Calculated properties

rev-vdW-DF2 run on reaction CCC* → C2* + C* on Si-terminated ZrSi2(021) (axes c < a < b) (remark: this method missed its lab check; the surface itself rearranges) finished: activation energy from the adsorbed reactant = 1.38 eV
DFT-r2SCAN run on LiF (lithium fluoride) (space group Fm3̄m, no. 225), (110) facet, 15.5 Å slab, relaxed in the 1×1 cell, cut between atomic planes 1.41 Å apart, with Li and F outermost on both sides, for the outermost F atom finished: outward displacement from the ideal bulk position = -0.04 Å, in-plane displacement from the bulk position = 0.00 Å, QTAIM atomic charge = -0.91 e, nearest F–Li separation = 1.916 Å